DFT results

Ti3MoS7Se (P3m1) (+3.6% uniaxial strain along [11-20]) was studied in r2SCAN (remark: doubtful), where its density of states within about 0.4 eV of the Fermi level equals 0.230 states/eV per atom.

trigonal Au3Ag4In5 (#156) (+1% biaxial strain in the (0001) plane) was studied in optB88-vdW, where its density of states within about 0.4 eV of the Fermi level equals 0.343 states/eV per atom.

Within vdW-DF-C09, trigonal FeCoO2 (#156) (+1.5% uniaxial strain along [0001], other dimensions held) is found to have a density of states within about 0.4 eV of the Fermi level of 1.076 states/eV per atom, a spin polarisation near the Fermi level of -70.94 % and a largest spin moment on one atom of 3.644 μB.

Within WC, Mo4AlS8 (F-43m) (at 4.5 GPa) is found to have a density of states within about 0.4 eV of the Fermi level of 0.508 states/eV per atom.

hexagonal Ta3Nb2VN6 (#174) (-1% uniaxial strain along [0001]) was studied in PBEsol, where its density of states within about 0.4 eV of the Fermi level equals 0.157 states/eV per atom, its energy relative to the unstrained cell equals 2.119 meV/atom and its uniaxial stress, positive in tension equals -6.339 GPa.

Hg2Sb2Te5 (P3m1) (P3m1 order with 43% unlike pairs) was studied in PBE+D3(BJ), where its density of states within about 0.4 eV of the Fermi level equals 0.436 states/eV per atom.

Within rev-vdW-DF2, monoclinic ordered SnS0.25Se0.25Te1.5 (#6) (on the lattice of Mo4SSeTe6) is found to have a density of states within about 0.4 eV of the Fermi level of 0.535 states/eV per atom.

monoclinic CoAg4Al7 (#10) (at 4 GPa) was studied in r2SCAN, where its density of states within about 0.4 eV of the Fermi level equals 0.347 states/eV per atom.

rhombohedral GaB12C2 (#166) was studied in r2SCAN (remark: doubtful: the average over energy may be far from the value at the Fermi level itself, and can even change the other way), where its density of states within about 0.4 eV of the Fermi level equals 0.122 states/eV per atom.

monoclinic TaW3S2Se6 (#6) (+1.5% uniaxial strain along [001], other dimensions held) was studied in GFN1-xTB (tight binding), where its density of states within about 0.4 eV of the Fermi level equals 0.276 states/eV per atom, its energy relative to the unstrained cell equals 0.882 meV/atom and its uniaxial stress, positive in tension equals 1.018 GPa.

ZrMo3Te8 (Pm) was studied in rVV10, where its density of states within about 0.4 eV of the Fermi level equals 0.530 states/eV per atom.

orthorhombic NbW2MoSe8 (#44) (at 1.5 GPa) was studied in PBE+D3(BJ) (remark: doubtful), where its density of states within about 0.4 eV of the Fermi level equals 0.278 states/eV per atom.